Calculated properties

When the reaction HfCpCl3 → C5H4Cl3Hf* + H* (by C-H scission; HfCpCl3 = trichloro(cyclopentadienyl)hafnium) at a full inhibitor layer of acetylacetone (enol) (bound by Hacac → C5H7O2* + ½ H2; 2.7 per nm²) on W(110) (clean surface) (1.48 nm² cell, gas at 10 Pa) is calculated with transition-state theory on optB88-vdW//r2SCAN+rVV10 (remark: not checked against measurements; assumes that the H is carried off; with estimated vibrations), the log10 of the net rate per site in s⁻¹ at 150 °C, ignoring competing reactions is -32.0, the log10 of the net rate per site in s⁻¹ at 250 °C, ignoring competing reactions is -26.2 and the log10 of the net rate per site in s⁻¹ at 350 °C, ignoring competing reactions is -22.3.

When the reaction HfCl4 → HfCl3* + Cl* at a full inhibitor layer of iodoethane (bound by EtI → C2H5* + I*; 1.7 per nm²) on amorphous HfO2 with 6.7 OH per nm² (1.19 nm² cell, gas at 10 Pa) is calculated with transition-state theory on HSE06-D3(BJ)//r2SCAN+rVV10 (remark: not checked against measurements; one patch of a glass that a learned potential made; the product can fall back, so it assumes a further step that takes 1 s; with estimated vibrations), the log10 of the net rate per site in s⁻¹ at 150 °C, ignoring competing reactions is -6.8, the log10 of the net rate per site in s⁻¹ at 250 °C, ignoring competing reactions is -5.4 and the log10 of the net rate per site in s⁻¹ at 350 °C, ignoring competing reactions is -4.4.

We ran transition-state theory on rev-vdW-DF2//r2SCAN+rVV10 on the reaction SnCl4 → SnCl3* + Cl* on Si(100)-(2×1) with two H per dimer, one on each dimer atom (1.18 nm² cell, gas at 10 Pa) (remark: this method missed its lab check on sticking probabilities; with estimated vibrations) and found that its log10 of the net rate per site in s⁻¹ at 150 °C, ignoring competing reactions is -14.8, its log10 of the net rate per site in s⁻¹ at 250 °C, ignoring competing reactions is -11.9, its log10 of the net rate per site in s⁻¹ at 350 °C, ignoring competing reactions is -9.9 and its log10 of the net rate per site in s⁻¹ at 450 °C, ignoring competing reactions is -8.5.

When the reaction CoCp(CO)2 → Co(C5H5)(CO)* + CO* (CoCp(CO)2 = dicarbonyl(cyclopentadienyl)cobalt) on bare Ru(0001) (1.01 nm² cell, gas at 10 Pa) is calculated with transition-state theory on r2SCAN+rVV10 (remark: this method missed its lab check on sticking probabilities; an upper limit; no saddle was found), the log10 of the net rate per site in s⁻¹ at 150 °C, ignoring competing reactions is 4.3, the log10 of the net rate per site in s⁻¹ at 250 °C, ignoring competing reactions is 4.2, the log10 of the net rate per site in s⁻¹ at 350 °C, ignoring competing reactions is 4.2 and the log10 of the net rate per site in s⁻¹ at 450 °C, ignoring competing reactions is 4.2.

We ran transition-state theory on r2SCAN+rVV10 on the reaction O-H* + Ru(EtCp)(NC4H4) → O-Ru(EtCp)* + pyrrole (Ru(EtCp)(NC4H4) = (ethylcyclopentadienyl)(pyrrolyl)ruthenium) on amorphous SiO2 with 4.1 OH per nm² (1.45 nm² cell, gas at 10 Pa) (remark: this method missed its lab check on sticking probabilities; a lower path may exist; an upper limit; one patch of a glass that a learned potential made; the slab has a lower form) and found that its log10 of the net rate per site in s⁻¹ at 150 °C, ignoring competing reactions is -5.1, its log10 of the net rate per site in s⁻¹ at 250 °C, ignoring competing reactions is -1.7, its log10 of the net rate per site in s⁻¹ at 350 °C, ignoring competing reactions is -0.8 and its log10 of the net rate per site in s⁻¹ at 450 °C, ignoring competing reactions is -0.3.

We ran transition-state theory on r2SCAN+rVV10 on the reaction MoO2Cl2 → MoO2Cl* + Cl* at a full inhibitor layer of HCOOH (bound by HCOOH → CHO2* + ½ H2; 7.2 per nm²) on Mo(110) (clean surface) (1.54 nm² cell, gas at 10 Pa) (remark: not checked against measurements; the adsorbed precursor is ionized, so this holds only at about one per cell; the product can fall back, so it assumes a further step that takes 1 s; the top may be a constrained point on the way into the layer; with estimated vibrations) and found that its log10 of the net rate per site in s⁻¹ at 250 °C, ignoring competing reactions is -19.9, its log10 of the net rate per site in s⁻¹ at 400 °C, ignoring competing reactions is -18.7 and its log10 of the net rate per site in s⁻¹ at 550 °C, ignoring competing reactions is -17.8.

When the reaction N-H* + MoCl5 → N-MoCl4* + HCl at a full inhibitor layer of trichloro(propyl)silane (bound by Si(nPr)Cl3 + H* → SiC3H7Cl2* + HCl; 2.6 per nm²) on a-Si3N4 with 4.3 NH2/nm² and 4.3 NH/nm² (1.16 nm² cell, gas at 10 Pa) is calculated with transition-state theory on optB88-vdW//r2SCAN+rVV10 (remark: not checked against measurements; from a constrained structure, not a true saddle; its edge-sharing tetrahedra may be unusually reactive; one patch of a glass that a learned potential made; the slab has a lower form; with estimated vibrations), the log10 of the net rate per site in s⁻¹ at 250 °C, ignoring competing reactions is -13.0, the log10 of the net rate per site in s⁻¹ at 400 °C, ignoring competing reactions is -10.5 and the log10 of the net rate per site in s⁻¹ at 550 °C, ignoring competing reactions is -9.0.

We ran transition-state theory on optB88-vdW//r2SCAN+rVV10 on the reaction AlMe3 → AlMe2* + Me* (AlMe3 = trimethylaluminium) at a full inhibitor layer of acetic acid (bound by AcOH + OH* → C2H3O2* + H2O; 5.4 per nm²), less one molecule per cell, on amorphous Al2O3 with 7.2 OH/nm² (1.11 nm² cell, gas at 10 Pa) (remark: not checked against measurements; from a constrained structure, not a true saddle; one patch of a glass that a learned potential made; other bonds change too; the product can fall back, so it assumes a further step that takes 1 s; the reference layer relaxed to a lower form; the slab has a lower form; with estimated vibrations) and found that its log10 of the net rate per site in s⁻¹ at 150 °C, ignoring competing reactions is -20.9, its log10 of the net rate per site in s⁻¹ at 250 °C, ignoring competing reactions is -17.8 and its log10 of the net rate per site in s⁻¹ at 350 °C, ignoring competing reactions is -17.4.

We ran transition-state theory on rev-vdW-DF2//r2SCAN+rVV10 on the reaction Ru(EtCp)2 → Ru(EtCp)* + EtCp* (Ru(EtCp)2 = bis(ethylcyclopentadienyl)ruthenium) on Cu2O(100) surface bearing 5.6 bridging OH groups per nm², representing the native oxide of copper (1.43 nm² cell, gas at 10 Pa) (remark: this method missed its lab check on sticking probabilities; the product can fall back, so it assumes a further step that takes 1 s; the saddle may be that of another motion; with estimated vibrations) and found that its log10 of the net rate per site in s⁻¹ at 150 °C, ignoring competing reactions is -38.5, its log10 of the net rate per site in s⁻¹ at 250 °C, ignoring competing reactions is -33.7, its log10 of the net rate per site in s⁻¹ at 350 °C, ignoring competing reactions is -30.5 and its log10 of the net rate per site in s⁻¹ at 450 °C, ignoring competing reactions is -28.1.

When the reaction Ru(cymene)(chd) → C16H21Ru* + H* (by C-H scission; Ru(cymene)(chd) = (1,3-cyclohexadiene)(p-cymene)ruthenium) on a-WO3 with 4.1 OH/nm² (W native oxide model) (1.46 nm² cell, gas at 10 Pa) is calculated with transition-state theory on HSE06-D3(BJ)//r2SCAN+rVV10 (remark: r2SCAN+rVV10 missed its lab check on sticking probabilities; a lower path may exist; an electron probably moves on adsorption; its electronic state is in doubt; one patch of a glass that a learned potential made; the adsorbed molecule is an ion; the product can fall back, so it assumes a further step that takes 1 s; with estimated vibrations), the log10 of the net rate per site in s⁻¹ at 150 °C, ignoring competing reactions is -15.5, the log10 of the net rate per site in s⁻¹ at 250 °C, ignoring competing reactions is -15.6, the log10 of the net rate per site in s⁻¹ at 350 °C, ignoring competing reactions is -15.6 and the log10 of the net rate per site in s⁻¹ at 450 °C, ignoring competing reactions is -15.7.

We ran transition-state theory on optB88-vdW//r2SCAN+rVV10 on the reaction Hf(OiPr)4 → Hf(OiPr)3* + OiPr* (Hf(OiPr)4 = tetraisopropoxohafnium) on Cu(111) (clean surface) (1.48 nm² cell, gas at 10 Pa) (remark: r2SCAN+rVV10 missed its lab check on sticking probabilities; the product can fall back, so it assumes a further step that takes 1 s) and found that its log10 of the net rate per site in s⁻¹ at 150 °C, ignoring competing reactions is -3.3, its log10 of the net rate per site in s⁻¹ at 250 °C, ignoring competing reactions is -2.8, its log10 of the net rate per site in s⁻¹ at 350 °C, ignoring competing reactions is -4.4 and its log10 of the net rate per site in s⁻¹ at 450 °C, ignoring competing reactions is -5.9.

We ran transition-state theory on r2SCAN+rVV10 on the reaction Ru(tmm)(CO)3 → Ru(tmm)(CO)2* + CO (Ru(tmm)(CO)3 = tricarbonyl(trimethylenemethane)ruthenium) at a full inhibitor layer of aniline (bound by aniline + OH* → C6H6N* + H2O; 2.7 per nm²) on amorphous TiO2 with 4.1 OH/nm² (1.46 nm² cell, gas at 10 Pa) (remark: not checked against measurements; from a constrained structure, not a true saddle; one patch of a glass that a learned potential made; with estimated vibrations) and found that its log10 of the net rate per site in s⁻¹ at 150 °C, ignoring competing reactions is -10.7, its log10 of the net rate per site in s⁻¹ at 250 °C, ignoring competing reactions is -8.9 and its log10 of the net rate per site in s⁻¹ at 350 °C, ignoring competing reactions is -7.6.

We ran transition-state theory on r2SCAN+rVV10 on the reaction Ru(EtCp)2 → C14H17Ru* + H* (by C-H scission; Ru(EtCp)2 = bis(ethylcyclopentadienyl)ruthenium) at a full inhibitor layer of butanal (bound by butanal → C4H7O* + ½ H2; 6.1 per nm²) on Co(0001) (clean surface) (1.47 nm² cell, gas at 10 Pa) (remark: not checked against measurements; a structure isn't fully relaxed; from a constrained structure, not a true saddle; the final products' energy is unknown; the inhibitors move aside, over an unknown barrier; with estimated vibrations) and found that its log10 of the net rate per site in s⁻¹ at 150 °C, ignoring competing reactions is -46.4, its log10 of the net rate per site in s⁻¹ at 250 °C, ignoring competing reactions is -37.8 and its log10 of the net rate per site in s⁻¹ at 350 °C, ignoring competing reactions is -31.9.

We ran transition-state theory on optB88-vdW//r2SCAN+rVV10 on the reaction [C2F3O2]* + MoCl5 → Cl* + [C2F3O2]MoCl4* at a full inhibitor layer of CF3COOH (bound by CF3COOH → C2O2F3* + ½ H2; 5.6 per nm²), less one molecule per cell, on bare TiN(100) slab (1.78 nm² cell, gas at 10 Pa) (remark: not checked against measurements; from a constrained structure, not a true saddle; the final products' energy is unknown; with estimated vibrations) and found that its log10 of the net rate per site in s⁻¹ at 250 °C, ignoring competing reactions is -17.4, its log10 of the net rate per site in s⁻¹ at 400 °C, ignoring competing reactions is -14.0 and its log10 of the net rate per site in s⁻¹ at 550 °C, ignoring competing reactions is -11.9.

We ran transition-state theory on rev-vdW-DF2//r2SCAN+rVV10 on the reaction OH* + aniline → NHPh* + H2O on Si0.5Ge0.5(100), with OH on each dimer's Si and H on its Ge, on alternate sides of the row (1.22 nm² cell, gas at 10 Pa) (remark: this method missed its lab check on sticking probabilities; one random arrangement of the alloy; with estimated vibrations) and found that its log10 of the net rate per site in s⁻¹ at 150 °C, ignoring competing reactions is -10.9, its log10 of the net rate per site in s⁻¹ at 250 °C, ignoring competing reactions is -9.1, its log10 of the net rate per site in s⁻¹ at 350 °C, ignoring competing reactions is -7.8 and its log10 of the net rate per site in s⁻¹ at 450 °C, ignoring competing reactions is -6.9.